Computed values

We ran r2SCAN on HSE06 geometries on a substitutional Cu impurity at the Si site in 3C-silicon carbide (3C polytype, charge 0, spin 3/2, about Td symmetry, nucleus: Si with 4 C at 1.88 to 1.89 Å, 5.34 Å from the atom with the most spin, mean of 12 alike) (remark: the isotropic part lacks core polarization) and found that its isotropic ²⁹Si hyperfine coupling a is 0.59 MHz and its axial ²⁹Si hyperfine coupling b (A∥ = a + 2b) is -0.06 MHz.